{"formula": "Sc2ZrFe", "sg": "Cmcm", "xc": "DFT (r2SCAN)", "resistivity times mean free path along worst axis [×10⁻¹⁶ Ω m²]": 52.3}
{"formula": "Ag2Au8Si", "sg": "Imm2, orthorhombic", "xc": "DFT (r2SCAN)", "resistivity times mean free path along worst axis [×10⁻¹⁶ Ω m²]": 36.7}
{"formula": "CaY2CuAu2In3", "sg": "Amm2, orthorhombic", "xc": "DFT (r2SCAN)", "resistivity times mean free path along worst axis [×10⁻¹⁶ Ω m²]": 29.9}
{"formula": "TaV5Ir2", "sg": "P-4m2, tetragonal", "xc": "DFT (r2SCAN)", "resistivity times mean free path along worst axis [×10⁻¹⁶ Ω m²]": 14.6}
{"formula": "Na3Cr2ZrTe6", "sg": "C2/m, monoclinic", "xc": "r2SCAN+rVV10", "resistivity times mean free path along worst axis [×10⁻¹⁶ Ω m²]": 132, "spin polarisation of current [%]": 100}
{"formula": "ordered Zr0.25Ti0.75", "sg": "Cmcm, orthorhombic", "xc": "DFT (r2SCAN)", "resistivity times mean free path along worst axis [×10⁻¹⁶ Ω m²]": 15.5}
{"formula": "VCrFe14", "sg": "Cmmm, orthorhombic", "xc": "DFT (r2SCAN)", "resistivity times mean free path along worst axis [×10⁻¹⁶ Ω m²]": 15.9, "spin polarisation of current [%]": 40}
{"formula": "SrPt2In", "sg": "Pmma, orthorhombic", "xc": "DFT (r2SCAN)", "resistivity times mean free path along worst axis [×10⁻¹⁶ Ω m²]": 19.5}
{"formula": "BaCaPd2P2", "sg": "P-3m1, trigonal", "xc": "DFT (r2SCAN)", "resistivity times mean free path along worst axis [×10⁻¹⁶ Ω m²]": 53.3}
{"formula": "BaNi2Sn2", "sg": "C2/m", "xc": "DFT (r2SCAN)", "resistivity times mean free path along worst axis [×10⁻¹⁶ Ω m²]": 23.8}
{"formula": "NbNi2B2", "sg": "Cmc2_1, orthorhombic", "xc": "DFT (r2SCAN)", "resistivity times mean free path along worst axis [×10⁻¹⁶ Ω m²]": 25.4}
{"formula": "CaV2Ir2", "sg": "I4/mmm", "xc": "DFT (r2SCAN)", "resistivity times mean free path along worst axis [×10⁻¹⁶ Ω m²]": 25.8}
{"formula": "Sr5Au2Zn", "sg": "I4/mcm, tetragonal", "xc": "DFT (r2SCAN)", "resistivity times mean free path along worst axis [×10⁻¹⁶ Ω m²]": 42.3, "spin polarisation of current [%]": -15}
{"formula": "V5Mo2Rh", "sg": "I4/mmm", "xc": "DFT (r2SCAN)", "resistivity times mean free path along worst axis [×10⁻¹⁶ Ω m²]": 10.8}
{"formula": "Ca4AuAl", "sg": "P21/m", "xc": "DFT (r2SCAN)", "resistivity times mean free path along worst axis [×10⁻¹⁶ Ω m²]": 39.7}
{"formula": "SnTa3S8", "sg": "P6_3mc, hexagonal", "xc": "DFT (r2SCAN)", "resistivity times mean free path along worst axis [×10⁻¹⁶ Ω m²]": 134}
{"formula": "NbCoB", "sg": "Pnma, orthorhombic", "xc": "DFT (r2SCAN)", "resistivity times mean free path along worst axis [×10⁻¹⁶ Ω m²]": 14.0, "spin polarisation of current [%]": -14}
{"formula": "Y4InS2", "sg": "Cmcm", "xc": "r2SCAN+rVV10", "resistivity times mean free path along worst axis [×10⁻¹⁶ Ω m²]": 51.4}
{"formula": "Ni2ZrGe", "sg": "Cmcm", "xc": "DFT (r2SCAN)", "resistivity times mean free path along worst axis [×10⁻¹⁶ Ω m²]": 21.8}
{"formula": "Hf2CuSi4", "sg": "Cmcm, orthorhombic", "xc": "DFT (r2SCAN)", "resistivity times mean free path along worst axis [×10⁻¹⁶ Ω m²]": 52.5}
{"formula": "Ti3Ni4Ga", "sg": "P4/mmm", "xc": "DFT (r2SCAN)", "resistivity times mean free path along worst axis [×10⁻¹⁶ Ω m²]": 10.9}
{"formula": "Sc3PtN", "sg": "Pnma, orthorhombic", "xc": "DFT (r2SCAN)", "resistivity times mean free path along worst axis [×10⁻¹⁶ Ω m²]": 28.6}
{"formula": "Ba5ZnAl5", "sg": "P-6m2, hexagonal", "xc": "DFT (r2SCAN)", "resistivity times mean free path along worst axis [×10⁻¹⁶ Ω m²]": 90.3}
{"formula": "Ta4InC3", "sg": "P6_3/mmc, hexagonal", "xc": "DFT (r2SCAN)", "resistivity times mean free path along worst axis [×10⁻¹⁶ Ω m²]": 34.5}
{"formula": "Hf3Ge", "sg": "I-4", "xc": "DFT (r2SCAN)", "resistivity times mean free path along worst axis [×10⁻¹⁶ Ω m²]": 38.9}
{"formula": "La2Au3Si", "sg": "Fmmm", "xc": "DFT (r2SCAN)", "resistivity times mean free path along worst axis [×10⁻¹⁶ Ω m²]": 27.8}
{"formula": "Rh4Ir3Zn", "sg": "C2/m, monoclinic", "xc": "DFT (r2SCAN)", "resistivity times mean free path along worst axis [×10⁻¹⁶ Ω m²]": 13.1}
{"formula": "ordered Zr0.25Ti0.75Ru", "sg": "Pmmm, orthorhombic", "xc": "DFT (r2SCAN)", "resistivity times mean free path along worst axis [×10⁻¹⁶ Ω m²]": 17.8}
{"formula": "Ca3Cu7Al2", "sg": "R-3m, rhombohedral", "xc": "DFT (r2SCAN)", "resistivity times mean free path along worst axis [×10⁻¹⁶ Ω m²]": 19.7}
{"formula": "CuZnP", "sg": "R3m", "xc": "DFT (r2SCAN)", "resistivity times mean free path along worst axis [×10⁻¹⁶ Ω m²]": 148}
{"formula": "La3In2Sn", "sg": "P-3m1", "xc": "DFT (r2SCAN)", "resistivity times mean free path along worst axis [×10⁻¹⁶ Ω m²]": 31.4}
{"formula": "Ta2FeCo9", "sg": "P4/mmm, tetragonal", "xc": "DFT (r2SCAN)", "resistivity times mean free path along worst axis [×10⁻¹⁶ Ω m²]": 31.5, "spin polarisation of current [%]": -29}